Within HSE06@PBE, monoclinic ordered Mg0.375Cd0.125Hg0.5O in Pm is found to have a calculated minimum direct band gap of 0.785 eV.
HfTiO4 in R-3m was studied in DFT (PBEsol), where its effective mass of electrons equals 0.96 m0.
Within PET-OMat-S (machine-learned potential), Ba3ZrSn2O9 in P4/mmm (at 2 GPa) is found to have a V/N of 14.7 A^3/atom.
Within DFT (PBE), orthorhombic TiMo3Ru4 in Cmmm is found to have a formation energy per atom of -0.15 eV per atom.
Within DFT (PBE), trigonal Cd3SeTe2 in P3m1 (+1% uniaxial strain along [1-100]) is found to have an average transverse strain of -0.327 %.
Within DFT (PBE), Sr2Co6As5 in I4/mmm is found to have a maximum site-projected spin moment of 0.230 μB.
Within MACE-MPA-0 (machine-learned potential), tetragonal Bi2TiAlO6 in P4/mmm (at 6 GPa) is found to have a V/N of 11.4 A^3/atom.
In3GaP3As in Amm2 was studied in DFT (PBEsol), where its a-axis length equals 4.117 Å, its unit cell dimension b equals 8.218 Å, its c-axis lattice parameter equals 11.66 Å, its calculated density equals 4.902 g/cc and its mean distance to the closest neighbouring atom equals 2.462 Å.
tetragonal MgSn3O4 in P4mm (at 1 GPa) was studied in SCAN, where its hole eff. mass (directional harmonic avg.) equals 0.985 m0.
Within DFT (PBEsol), tetragonal Ba2FeNbO6 (barium iron niobate) in P4/mmm (+1.6% biaxial strain in the (001) plane) is found to have an a-axis length of 4.058 Å, a c-axis lattice parameter of 8.136 Å, a calculated density of 6.436 g/cc, a mean distance to the closest neighbouring atom of 2.151 Å, a minimum distance from O to its nearest neighbors of 1.949 Å and a maximum first-shell bond length around oxygen of 2.119 Å.
Within rev-vdW-DF2, GeSc2Te4 in R3m is found to have a calculated density of 5.529 g/cc, a mean distance to the closest neighbouring atom of 2.852 Å, an a-axis length of 4.076 Å, a c-axis lattice parameter of 42.14 Å and a ⟨dNN⟩ (Sc site, 6-fold coordination) of 2.926 Å.
Within PBE+U, monoclinic Mn11ZnO16 in C2 is found to have a maximum site-projected spin moment of 4.560 μB.
tetragonal KLaSn2O6 in P4/mmm (+2% uniaxial strain along [001]) was studied in DFT (PBEsol), where its a-axis length equals 4.030 Å, its c-axis lattice parameter equals 8.349 Å, its calculated density equals 6.262 g/cc, its mean distance to the closest neighbouring atom equals 2.198 Å, its minimum distance from Sn to its nearest neighbors equals 2.043 Å and its maximum first-shell bond length around tin equals 2.125 Å.
tetragonal TaRu in P4/mmm (started as P4/mmm) was studied in DFT (PBE) (remark: doubtful: it includes the strain energy of another functional's geometry), where its formation energy per atom equals -0.29 eV per atom.
Co7GeSi in P3m1 was studied in DFT (PBE), where its formation energy per atom equals -0.14 eV per atom.
NaCoVO4 in Cmcm was studied in DFT (r2SCAN), where its calculated k-mesh bandgap (can be wider than the actual bandgap, values under 0.1 eV given as 0) equals 0.00 eV.